With HSE06, we obtain for MnPt<sub>3</sub>Pd [Imm2, #44] (remark: not the ground state; doubtful) a volume of 15.2 Å³/atom.
With SevenNet-0 (machine-learned potential), we obtain for MgTaCo<sub>4</sub>Ga<sub>2</sub> [P4/mmm, #123] (+0.75% axial strain in the [110] direction) a volume of 12.8 Å³/atom.
With HSE06, we obtain for Sc<sub>5</sub>TiRu<sub>8</sub>In<sub>2</sub> [P2/m, #10] a volume of 15.9 Å³/atom.
With HSE06+D3, we obtain for C6Al2Cl10N2S4 [P-1] (-1% uniaxial strain along [001]) a calculated smallest direct gap of 1.496 eV.
With WC, we obtain for B<sub>7</sub>N<sub>5</sub>P<sub>2</sub> [R3m, #160] a density of states within about 0.4 eV of the Fermi level of 0.054 states/eV per atom.
With HSE06, we obtain for CoIn<sub>2</sub>S<sub>4</sub> [I-4, #82] a calculated band gap of 2.37 eV.
Calculations on wurtzite-stannite copper cadmium germanium sulfide (+1.6% axial strain in the [001] direction) with PBEsol yield a hole mass (harmonic mean over directions) of 0.301 m_e, an energy relative to the unstrained cell of 1.741 meV/atom and a uniaxial stress, positive in tension of 1.887 GPa.
With r2SCAN, we obtain for SrMg2P2O8 [R-3] a volume of 11.2 Å³/atom.